Calculated properties

The reaction O-H* + Si(OEt)4 → O-Si(OEt)3* + EtOH (first ligand exchange) on hydroxylated monoclinic HfO2(-111) with 2.3 terminal and 2.3 bridging OH/nm² (cell cross-section 1.31 nm² parallel to the surface) was studied in rev-vdW-DF2//r2SCAN+rVV10 (remark: r2SCAN+rVV10 missed its lab check on barriers; the path ends above the lowest product, and the step's own rise may be far lower), where its overall reaction barrier, maximum energy rise from any state to a subsequent state, including product desorption equals 0.77 eV.
Within ωB97M-V/SMD//B3LYP-D4, the first transition state in the aqueous oxidation of the Si-H bond of SiH(SiH3)(OH)-H (a cluster model of silicon) by peracetic acid (3 further explicit waters, etchant at 1 mol/L, multistep oxidation; at this point: Si-O forms and 2 H transfers) is found to have a Wiberg bond order between the central Si and the leaving H of 0.89, an intrinsic atomic orbital partial charge on the central silicon atom of 0.89 e, an IAO atomic charge on the departing H atom of -0.19 e and a WBI(Si–O, forming) of 0.32.
Within r2SCAN meta-GGA, a Zn atom (bonded to 5 O; 3.16 Å from the defect) at interstitial H (charge +1; as a hydroxyl; nearest metals Ga at 2.4 Å, Zn at 2.5 Å, In at 2.6 Å, In at 3.1 Å and Zn at 3.1 Å) in amorphous InGaZnO4 quenched at 3 K/ps (remark: such values missed their lab check; a learned potential made the glass) is found to have a ⁶⁷Zn quadrupolar coupling constant C_Q of -32.7 MHz and an electric field gradient asymmetry parameter of 0.78.
Within r2SCAN meta-GGA, one Cl atom replacing one O atom in amorphous In-Ga-Zn oxide (In:Ga:Zn atomic ratio 2:1:2) (mean value over the sites) (remark: a learned potential made the glass; not checked against measurements; a lower hop is often missed; one hop doesn't show how mobile it is; the sites that gave a value needn't be typical) is found to have a lowest Cl hopping barrier, q = +1 of 1.38 eV.
the dissociation of SiCl2N(CH3)2* into SiClN(CH3)2* and Cl* on the Si-terminated HfSi(210) surface (lattice parameters b < c < a) was studied in RPBE//rev-vdW-DF2, where its barrier height from the adsorbed reactant to the transition state equals 0.00 eV.
Within r2SCAN with HSE06 band edges, an I substitutional in C (space group Fd-3m) (remark: an unsure finite-size correction; the host's gap may be too narrow) is found to have a (2+/3+) thermodynamic transition level above the valence band edge of 0.79 eV, a (2+/3+) thermodynamic transition level below the conduction band edge of 4.51 eV, a (+/2+) thermodynamic transition level above the valence band edge of 2.01 eV and a (+/2+) thermodynamic transition level below the conduction band edge of 3.29 eV.
Within transition-state theory on r2SCAN+rVV10, a single Re adatom at a B step (with a triangular microfacet) of Re(0001) (remark: this method missed its lab check on barriers) is found to have a hop-over (roll-over) step-descent rate per path at 25 °C of 1.2e-10 s⁻¹, a hop-over (roll-over) step-descent rate per path at 100 °C of 3.7e-06 s⁻¹, a hop-over (roll-over) step-descent rate per path at 250 °C of 0.52 s⁻¹ and a hop-over (roll-over) step-descent rate per path at 400 °C of 370 s⁻¹.
Within DD-PBE0 on HSE06 geometries, an As–H defect pair (As_Ge–H_i) in argutite (GeO2) (charge +1, spin 1/2, about C1 symmetry, nucleus: As with 6 O at 1.80 to 2.21 Å, part of the defect and with the most spin) (remark: this charge is never the stable one; the isotropic part lacks core polarization) is found to have an isotropic part of the ⁷⁵As hyperfine interaction of 7600 MHz and a ⁷⁵As dipolar hyperfine coupling A_dip (A∥ = A_iso + 2A_dip) of 36.3 MHz.
Within G0W0@ωB97X-D3(BJ)//ωB97X-D3(BJ), gaseous Sn(NEtMe)3 (name: tris(ethylmethylamido)tin) (remark: not checked against measurements) is found to have a binding energy of occupied level 19, counted from the highest, with levels of like energy grouped of 15.6 eV, a binding energy of occupied level 20, counted from the highest, with levels of like energy grouped of 16.0 eV, a binding energy of occupied level 21, counted from the highest, with levels of like energy grouped of 16.6 eV, a binding energy of occupied level 22, counted from the highest, with levels of like energy grouped of 19.0 eV, a binding energy of occupied level 23, counted from the highest, with levels of like energy grouped of 19.4 eV and a binding energy of occupied level 24, counted from the highest, with levels of like energy grouped of 21.3 eV.
Within r2SCAN ΔSCF on r2SCAN+rVV10 geometries, a surface Si atom (bonded to H and 2 Si, and to C of the adsorbate; 1.4 Å below the adsorbate-free surface's top heavy atom) beside reacted CH2 (inserted into a surface Si-Si bond) on Si(100)-(2×1), with one OH and one H on each dimer, and every OH on the same side of the row (coverage 0.85 per nm²) (remark: the surface is metastable, as it has a lower form; other products may be lower) is found to have a Si 2p3/2 binding energy (referenced to the vacuum level of the adsorbate-free surface, calibrated to one measured line) of 104.10 eV, a Si 2p3/2 CLS relative to the substrate component of 0.53 eV, an initial-state Si 2p3/2 chemical shift referenced to the substrate signal of 0.02 eV and a final-state component of the Si 2p3/2 CLS (referenced to the substrate line) of 0.51 eV.
Within HSE06 on r2SCAN geometries, an O atom (bonded to 3 In; 3.58 Å from the defect) at an O vacancy with one H 3.7 Å away (charge -1; as H on metal; the missing O was bonded to 1 In, 1 Ga and 1 Zn; the metals nearest to the vacant site are In at 2.2 Å, In at 2.6 Å, Ga at 3.3 Å, Zn at 3.6 Å and Ga at 3.8 Å) in amorphous oxide with a metal composition of In:Ga:Zn = 2:1:1 (remark: such values missed their lab check; a learned potential made the glass; it may ionize in a larger cell; metals trap two of the electrons, and in HSE06 such forms are almost never as stable as charge +1; includes a lasting rearrangement of the glass) is found to have an oxygen-17 quadrupolar coupling C_Q of 6.16 MHz.
Sb_i in amorphous Ni55W45 (largest-void insertion with ionic relaxation, mean of the per-site values) was studied in r2SCAN meta-GGA (remark: this method missed its lab check; a learned potential made the glass; single hops understate the barrier to diffusion), where its Em of the easiest single hop equals 1.88 eV.
Within r2SCAN meta-GGA, a Zn atom (bonded to 4 O; 3.45 Å from the defect) at interstitial H (charge +1; as a hydroxyl; nearest metals Ga at 2.5 Å, Zn at 2.6 Å, Zn at 2.7 Å, Ga at 2.8 Å and Zn at 3.0 Å) in amorphous Ga-Zn-O with Ga:Zn = 1:2 (remark: such values missed their lab check; a learned potential made the glass; includes a lasting rearrangement of the glass) is found to have a ⁶⁷Zn quadrupolar coupling constant C_Q of -16.8 MHz and an electric field gradient asymmetry parameter of 0.14.
NO adsorbed on Ge(100)-(2×1), with one OH and one H on each dimer, and every OH on the same side of the row (coverage 0.78 per nm², intact) was studied in r2SCAN+rVV10 (remark: not checked against measurements; at best metastable, as a reacted form is lower in r2SCAN+rVV10), where its binding energy to the surface (negative if bound) equals -0.26 eV.
Within DFT (PBEsol), the band of the scissor of NH2 bonded to Si (4 modes per cell) at the reacting site before the step N-H* + HfCl4 → N-HfCl3* + HCl on (0001) surface of β-Si3N4 bearing 6.0 NH2 and 6.0 NH per square nanometer (cell covering 1.5 square nanometres) (remark: not checked against measurements) is found to have a surface-normal component of the infrared intensity per cell of 120 km/mol.
Within r2SCAN meta-GGA, anatase TiO2 (I41/amd) with Sn at 6.25% of the Ti positions and a dopant density of 1.8 × 10²¹ /cm³ (periodically repeated neutral dopants, lattice constants fixed at the undoped r2SCAN values) (remark: not checked against measurements) is found to have a mean normal strain (εxx + εyy + εzz)/3 on freeing the cell of 0.459 %, a relative change in lattice parameter c on relaxing the cell of 0.902 %, a relative linear expansion perpendicular to c expected on cell optimization of 0.238 %, a doping-induced linear strain coefficient β (ε = βN) of 2.51 Å³ and a calculated lattice-strain contribution to the doping-induced band gap change of 0.009 eV.